Calculated properties

monoclinic C₁₄H₈Br₂S₂ (C2/c, #15) was studied in r²SCAN+rVV10, where its magnitude of CQ(Br) equals 550 MHz and its highest pure quadrupole resonance frequency of bromine equals 275 MHz. Within r²SCAN, hexagonal intermetallic BaCu₂In₃ (P6/mmm, #191) is found to have a magnitude of CQ(Cu) of 3.58 MHz, a highest pure quadrupole resonance frequency of copper of 1.79 MHz, a principal component of the electric field gradient at the indium site of -6.69 ×10²¹ V/m², a quadrupole asymmetry parameter for indium of 0.26, a magnitude of CQ(In) of 125 MHz and a highest pure quadrupole resonance frequency of indium of 20.7 MHz. triclinic C₁₀H₆Cl₄GaNSe₂ (P1̄, #2) was studied in r²SCAN+rVV10, where its magnitude of CQ(Ga) equals 8.01 MHz and its highest pure quadrupole resonance frequency of gallium equals 4.10 MHz. tetragonal Co1 Cu1 Pt2 Ti2 Zn2 (P4̄m2, #115) was studied in r²SCAN, where its magnitude of CQ(Co) equals 0.807 MHz, its highest pure quadrupole resonance frequency of cobalt equals 0.173 MHz, its principal component of the electric field gradient at the zinc site equals -0.51 ×10²¹ V/m², its quadrupole asymmetry parameter for zinc equals 0.83, its magnitude of CQ(Zn) equals 1.51 MHz and its highest pure quadrupole resonance frequency of zinc equals 0.410 MHz. Within r²SCAN, ScZrP (P-62m) is found to have a magnitude of CQ(Zr) of 7.91 MHz and a highest pure quadrupole resonance frequency of zirconium of 2.28 MHz. trigonal rubidium yttrium zinc chloride RbYZnCl₆ (P3̄1c, #163) was studied in r²SCAN+rVV10, where its magnitude of CQ(Cl) equals 11.1 MHz and its highest pure quadrupole resonance frequency of chlorine equals 6.33 MHz. tetragonal calcium magnesium iridium silicide Ca₂MgIr₃Si₄ (P4̄m2, #115) was studied in r²SCAN, where its magnitude of CQ(Mg) equals 5.34 MHz and its highest pure quadrupole resonance frequency of magnesium equals 1.60 MHz. Pb3ZrTi2O9 (Pmm2) was studied in r²SCAN, where its magnitude of CQ(Ti) equals 19.8 MHz and its highest pure quadrupole resonance frequency of titanium equals 4.23 MHz. rhombohedral intermetallic LaPd₂Ag (R3̄m, #166) was studied in r²SCAN, where its magnitude of CQ(Pd) equals 183 MHz, its highest pure quadrupole resonance frequency of palladium equals 54.8 MHz, its principal component of the electric field gradient at the silver site equals 10.9 ×10²¹ V/m² and its quadrupole asymmetry parameter for silver equals 0.00. NaCuCrS3 (P21/m) was studied in r²SCAN, where its magnitude of CQ(Cu) equals 21.8 MHz, its highest pure quadrupole resonance frequency of copper equals 11.6 MHz, its principal component of the electric field gradient at the chromium site equals 1.62 ×10²¹ V/m², its quadrupole asymmetry parameter for chromium equals 0.27, its magnitude of CQ(Cr) equals 5.86 MHz and its highest pure quadrupole resonance frequency of chromium equals 2.97 MHz. Within r²SCAN+rVV10, monoclinic Bi1 Br1 Hg1 O2 (P2₁/m, #11) is found to have a magnitude of CQ(Br) of 195 MHz and a highest pure quadrupole resonance frequency of bromine of 97.7 MHz. tetragonal Ge1 In1 Nb1 O6 (P4₂nm, #102) was studied in r²SCAN, where its magnitude of CQ(Ge) equals 9.43 MHz, its highest pure quadrupole resonance frequency of germanium equals 1.44 MHz, its principal component of the electric field gradient at the niobium site equals 2.18 ×10²¹ V/m², its quadrupole asymmetry parameter for niobium equals 0.30, its magnitude of CQ(Nb) equals 16.9 MHz and its highest pure quadrupole resonance frequency of niobium equals 2.79 MHz. tetragonal intermetallic V₄CoIr₄ (I4/mmm, #139) was studied in r²SCAN, where its magnitude of CQ(Co) equals 21.0 MHz and its highest pure quadrupole resonance frequency of cobalt equals 4.51 MHz. Within r²SCAN, trigonal lithium calcium cerium oxide Li₆CaCeO₆ (P3̄1c, #163) is found to have a magnitude of CQ(Ca) of 1.07 MHz, a highest pure quadrupole resonance frequency of calcium of 0.229 MHz, a principal component of the electric field gradient at the cerium site of -15.7 ×10²¹ V/m², a quadrupole asymmetry parameter for cerium of 0.00, a principal component of the electric field gradient at the oxygen site of 1.53 ×10²¹ V/m² and a quadrupole asymmetry parameter for oxygen of 0.50. CsK3Mg2Sn2 (Pm) was studied in r²SCAN, where its magnitude of CQ(Mg) equals 19.4 MHz and its highest pure quadrupole resonance frequency of magnesium equals 5.82 MHz. ScIrPtZn (Pmmm) was studied in r²SCAN, where its magnitude of CQ(Zn) equals 4.50 MHz and its highest pure quadrupole resonance frequency of zinc equals 1.35 MHz. monoclinic scandium hafnium niobium carbide ScHf₂NbC₄ (P2/m, #10) was studied in r²SCAN, where its magnitude of CQ(Nb) equals 26.2 MHz and its highest pure quadrupole resonance frequency of niobium equals 4.21 MHz. Within r²SCAN, Sc3Mn2PdGe3 (Amm2) is found to have a magnitude of CQ(Pd) of 2.70 MHz and a highest pure quadrupole resonance frequency of palladium of 0.804 MHz. Within r²SCAN, tetragonal intermetallic ZrIr₂Zn (P4/mmm, #123) is found to have a magnitude of CQ(Zn) of 0.578 MHz and a highest pure quadrupole resonance frequency of zinc of 0.173 MHz. CsIn(CO3)2 (R-3) was studied in r²SCAN, where its magnitude of CQ(O) equals 7.95 MHz and its highest pure quadrupole resonance frequency of oxygen equals 2.11 MHz. trigonal Cl3 I4 Nb3 S1 (P3m1, #156) was studied in r²SCAN+rVV10, where its magnitude of CQ(S) equals 4.74 MHz, its highest pure quadrupole resonance frequency of sulfur equals 2.37 MHz, its principal component of the electric field gradient at the chlorine site equals -5.76 ×10²¹ V/m², its quadrupole asymmetry parameter for chlorine equals 0.16, its magnitude of CQ(Cl) equals 11.4 MHz and its highest pure quadrupole resonance frequency of chlorine equals 5.72 MHz. Within r²SCAN, hexagonal intermetallic ZrCuZn (P6₃/mmc, #194) is found to have a magnitude of CQ(Cu) of 23.9 MHz, a highest pure quadrupole resonance frequency of copper of 12.0 MHz, a principal component of the electric field gradient at the zinc site of 6.34 ×10²¹ V/m², a quadrupole asymmetry parameter for zinc of 0.00, a magnitude of CQ(Zn) of 18.7 MHz and a highest pure quadrupole resonance frequency of zinc of 5.61 MHz. Within r²SCAN, tetragonal Ge4 K4 Li2 O13 Ti1 (P4nc, #104) is found to have a magnitude of CQ(Li) of 0.074 MHz, a highest pure quadrupole resonance frequency of lithium of 0.042 MHz, a principal component of the electric field gradient at the titanium site of 0.93 ×10²¹ V/m², a quadrupole asymmetry parameter for titanium of 0.00, a magnitude of CQ(Ti) of 5.57 MHz and a highest pure quadrupole resonance frequency of titanium of 1.19 MHz. La2MgPtO6 (P21/c) was studied in r²SCAN, where its magnitude of CQ(Mg) equals 0.387 MHz and its highest pure quadrupole resonance frequency of magnesium equals 0.111 MHz. Within r²SCAN+U+rVV10, monoclinic rubidium potassium chromium bromide Rb₂KCrBr₆ (P2₁/c, #14) is found to have a magnitude of CQ(K) of 0.425 MHz, a highest pure quadrupole resonance frequency of potassium of 0.234 MHz, a principal component of the electric field gradient at the chromium site of 0.30 ×10²¹ V/m², a quadrupole asymmetry parameter for chromium of 0.49, a magnitude of CQ(Cr) of 1.07 MHz and a highest pure quadrupole resonance frequency of chromium of 0.557 MHz. Within r²SCAN, tetragonal Na1 Ni1 P1 S4 (I4/mcm, #140) is found to have a magnitude of CQ(S) of 26.3 MHz and a highest pure quadrupole resonance frequency of sulfur of 14.2 MHz. cubic scandium cobalt germanide Sc₁₂Co₆Ge (Im3̄, #204) was studied in r²SCAN, where its magnitude of CQ(Co) equals 62.2 MHz, its highest pure quadrupole resonance frequency of cobalt equals 12.8 MHz and its principal component of the electric field gradient at the germanium site equals 0.00 ×10²¹ V/m². monoclinic rubidium copper gold arsenide Rb₄CuAuAs₂ (C2/m, #12) was studied in r²SCAN+rVV10, where its magnitude of CQ(Cu) equals 45.9 MHz, its highest pure quadrupole resonance frequency of copper equals 23.0 MHz, its principal component of the electric field gradient at the arsenic site equals 8.81 ×10²¹ V/m², its quadrupole asymmetry parameter for arsenic equals 0.27, its magnitude of CQ(As) equals 66.3 MHz and its highest pure quadrupole resonance frequency of arsenic equals 33.5 MHz. Within r²SCAN+U, orthorhombic magnesium vanadium oxide MgVO₃ (Pnma, #62) is found to have a magnitude of CQ(V) of 4.06 MHz and a highest pure quadrupole resonance frequency of vanadium of 0.797 MHz. Within r²SCAN+rVV10, C14H20CoN18S2 (P-1) is found to have a magnitude of CQ(S) of 34.3 MHz and a highest pure quadrupole resonance frequency of sulfur of 17.2 MHz. Hf3NiAl2N (Fd-3m) was studied in r²SCAN, where its magnitude of CQ(Ni) equals 10.3 MHz, its highest pure quadrupole resonance frequency of nickel equals 5.14 MHz, its principal component of the electric field gradient at the aluminum site equals -0.22 ×10²¹ V/m², its quadrupole asymmetry parameter for aluminum equals 0.00, its magnitude of CQ(Al) equals 0.783 MHz and its highest pure quadrupole resonance frequency of aluminum equals 0.235 MHz. Ti2VAl (Cmcm) was studied in r²SCAN, where its magnitude of CQ(V) equals 0.259 MHz, its highest pure quadrupole resonance frequency of vanadium equals 0.054 MHz, its principal component of the electric field gradient at the aluminum site equals 0.16 ×10²¹ V/m², its quadrupole asymmetry parameter for aluminum equals 0.27, its magnitude of CQ(Al) equals 0.550 MHz and its highest pure quadrupole resonance frequency of aluminum equals 0.163 MHz.